Calculated properties

| compound | space group | case | method | n-type Seebeck coefficient S (CRTA, n = 10²⁰ cm⁻³, T = 300 K) [μV K⁻¹] | p-type Seebeck coefficient S (CRTA, p = 10²⁰ cm⁻³, T = 300 K) [μV K⁻¹] |
|---|---|---|---|---|---|
| Sn3IrRh2Ta3 | #44 | temperature: 300, doping: 20 | a constant relaxation time in r2SCAN with spin-orbit coupling | -98 | 329 |
| AlAuK2As2 | #84 | temperature: 300, doping: 20 | a constant relaxation time in r2SCAN with spin-orbit coupling | -217 | 157 |
| Sb2Te2Se | #160 | temperature: 300, doping: 20 | a constant relaxation time in r2SCAN with spin-orbit coupling | -38 | 115 |
| BiCaLi | #189 | temperature: 300, doping: 20 | a constant relaxation time in r2SCAN with spin-orbit coupling | -67 | 72 |
| NiRb2P2 | #63 | temperature: 300, doping: 20 | a constant relaxation time in r2SCAN with spin-orbit coupling | -251 | 280 |
| CaSrSi | #62 | temperature: 300, doping: 20 | a constant relaxation time in r2SCAN with spin-orbit coupling | -53 | 192 |
| CuNaSe | #129 | temperature: 300, doping: 20 | a constant relaxation time in r2SCAN with spin-orbit coupling | -25 | 197 |
| β-Ag2Te | #14 | temperature: 300, doping: 20 | a constant relaxation time in r2SCAN with spin-orbit coupling | -69 | 96 |
| BiTlNa2 | #225 | temperature: 300, doping: 20 | a constant relaxation time in r2SCAN with spin-orbit coupling | -44 | 90 |
| SnCs | #137 | temperature: 300, doping: 20 | a constant relaxation time in r2SCAN with spin-orbit coupling | -183 | 335 |
| SrCuAs | P63/mmc | temperature: 300, doping: 20 | a constant relaxation time in r2SCAN with spin-orbit coupling | -190 | 65 |